Calculated properties

## Al2GaAg4 (P3m1, trigonal)
r2SCAN meta-GGA results
imaginary part of the interband dielectric function at 0.5 eV: 123
imaginary part of the interband dielectric function at 0.75 eV: 71
imaginary part of the interband dielectric function at 1 eV: 53
imaginary part of the interband dielectric function at 1.25 eV: 37
imaginary part of the interband dielectric function at 1.5 eV: 27
imaginary part of the interband dielectric function at 2 eV: 24